{"formula": "monoclinic Sr2Al2Ge3", "sg": "No. 12", "xc": "DFT (r2SCAN)", "interband contribution to ε_2 at 3 eV": 15, "interband contribution to ε_2 at 5 eV": 9.4}
{"formula": "tetragonal Ti3RuRh2", "sg": "No. 123", "xc": "DFT (r2SCAN)", "interband contribution to ε_2 at 0.5 eV": 59, "interband contribution to ε_2 at 0.75 eV": 30, "interband contribution to ε_2 at 1 eV": 21, "interband contribution to ε_2 at 1.25 eV": 20, "interband contribution to ε_2 at 1.5 eV": 19, "interband contribution to ε_2 at 2 eV": 18}
{"formula": "orthorhombic La2Ni", "sg": "No. 63", "xc": "DFT (r2SCAN)", "interband contribution to ε_2 at 0.5 eV": 87, "interband contribution to ε_2 at 0.75 eV": 60, "interband contribution to ε_2 at 1 eV": 43, "interband contribution to ε_2 at 1.25 eV": 38, "interband contribution to ε_2 at 1.5 eV": 29, "interband contribution to ε_2 at 2 eV": 18}
{"formula": "Y3TaB7", "sg": "Cmcm", "xc": "DFT (r2SCAN)", "interband contribution to ε_2 at 0.5 eV": 46, "interband contribution to ε_2 at 0.75 eV": 24, "interband contribution to ε_2 at 1 eV": 21, "interband contribution to ε_2 at 1.25 eV": 19, "interband contribution to ε_2 at 1.5 eV": 14, "interband contribution to ε_2 at 2 eV": 12}
{"formula": "monoclinic Sc6SbP2Se3", "sg": "No. 12", "xc": "DFT (r2SCAN)", "interband contribution to ε_2 at 0.5 eV": 41, "interband contribution to ε_2 at 0.75 eV": 20, "interband contribution to ε_2 at 1 eV": 11, "interband contribution to ε_2 at 1.25 eV": 5.9, "interband contribution to ε_2 at 1.5 eV": 6.8, "interband contribution to ε_2 at 2 eV": 6.9}
{"formula": "tetragonal Pd2PtGa", "sg": "No. 123", "xc": "DFT (r2SCAN)", "interband contribution to ε_2 at 0.5 eV": 24, "interband contribution to ε_2 at 0.75 eV": 32, "interband contribution to ε_2 at 1 eV": 29, "interband contribution to ε_2 at 1.25 eV": 25, "interband contribution to ε_2 at 1.5 eV": 29, "interband contribution to ε_2 at 2 eV": 35}
{"formula": "ScZr3Ni8", "sg": "R3m", "xc": "DFT (r2SCAN)", "interband contribution to ε_2 at 0.5 eV": 76, "interband contribution to ε_2 at 0.75 eV": 62, "interband contribution to ε_2 at 1 eV": 46, "interband contribution to ε_2 at 1.25 eV": 53, "interband contribution to ε_2 at 1.5 eV": 51, "interband contribution to ε_2 at 2 eV": 25}
{"formula": "tsumoite (bismuth monotelluride)", "xc": "r2SCAN+rVV10", "interband contribution to ε_2 at 0.5 eV": 19, "interband contribution to ε_2 at 0.75 eV": 17, "interband contribution to ε_2 at 1 eV": 20, "interband contribution to ε_2 at 1.25 eV": 24, "interband contribution to ε_2 at 1.5 eV": 31, "interband contribution to ε_2 at 2 eV": 54}
{"formula": "Sc3ZrCu8", "sg": "P3m1", "xc": "DFT (r2SCAN)", "interband contribution to ε_2 at 0.5 eV": 99, "interband contribution to ε_2 at 0.75 eV": 62, "interband contribution to ε_2 at 1 eV": 46, "interband contribution to ε_2 at 1.25 eV": 34, "interband contribution to ε_2 at 1.5 eV": 23, "interband contribution to ε_2 at 2 eV": 15}
{"formula": "monoclinic Sr3Au4As2", "sg": "No. 12", "xc": "r2SCAN+rVV10", "interband contribution to ε_2 at 3 eV": 10, "interband contribution to ε_2 at 5 eV": 6.8}
{"formula": "tetragonal MgRh4Zn2In", "sg": "No. 123", "xc": "DFT (r2SCAN)", "interband contribution to ε_2 at 0.5 eV": 24, "interband contribution to ε_2 at 0.75 eV": 20, "interband contribution to ε_2 at 1 eV": 14, "interband contribution to ε_2 at 1.25 eV": 12, "interband contribution to ε_2 at 1.5 eV": 12, "interband contribution to ε_2 at 2 eV": 14}
{"formula": "orthorhombic MgIr6Ga5", "sg": "No. 65", "xc": "DFT (r2SCAN)", "interband contribution to ε_2 at 0.5 eV": 18, "interband contribution to ε_2 at 0.75 eV": 18, "interband contribution to ε_2 at 1 eV": 24, "interband contribution to ε_2 at 1.25 eV": 24, "interband contribution to ε_2 at 1.5 eV": 20, "interband contribution to ε_2 at 2 eV": 17}
{"formula": "rhombohedral Y2MnRu3", "sg": "No. 166", "xc": "DFT (r2SCAN)", "interband contribution to ε_2 at 3 eV": 16, "interband contribution to ε_2 at 5 eV": 7.3}
{"formula": "tetragonal Pd2AuIn2", "sg": "No. 127", "xc": "DFT (r2SCAN)", "interband contribution to ε_2 at 3 eV": 9.4, "interband contribution to ε_2 at 5 eV": 6.4}
{"formula": "LiMgHf2Rh4", "sg": "R-3m", "xc": "DFT (r2SCAN)", "interband contribution to ε_2 at 0.5 eV": 44, "interband contribution to ε_2 at 0.75 eV": 64, "interband contribution to ε_2 at 1 eV": 57, "interband contribution to ε_2 at 1.25 eV": 35, "interband contribution to ε_2 at 1.5 eV": 25, "interband contribution to ε_2 at 2 eV": 9.9}
{"formula": "monoclinic CaPd3B", "sg": "No. 11", "xc": "DFT (r2SCAN)", "interband contribution to ε_2 at 0.5 eV": 22, "interband contribution to ε_2 at 0.75 eV": 30, "interband contribution to ε_2 at 1 eV": 31, "interband contribution to ε_2 at 1.25 eV": 28, "interband contribution to ε_2 at 1.5 eV": 20, "interband contribution to ε_2 at 2 eV": 16}